DFT-r2SCAN predicts that a (10-10) thin film of Au4Y2Mg3 (approximately 8 Å thick, indexed in the ordered unit cell, with Ag on the outermost Au sites) (remark: doubtful) has an electronic density of states near the Fermi level (within about 0.2 eV) of 0.513 states/eV per atom.
HSE06+D3(BJ) gives a nanosheet of Ti2HfTe6 (P-31m, #162) (1L nanosheet) (remark: doubtful) an electronic density of states near the Fermi level (within about 0.2 eV) of 0.310 states/eV per atom.
DFT-HSE06 predicts that a Cu5Mg(1 0 0) slab (C2/m, #12) (film thickness 7.8 Å) has an electronic density of states near the Fermi level (within about 0.2 eV) of 0.235 states/eV per atom.
DFT-PBEsol gives Zn4CuIr3 (I4/mmm, #139) an electronic density of states near the Fermi level (within about 0.2 eV) of 0.387 states/eV per atom.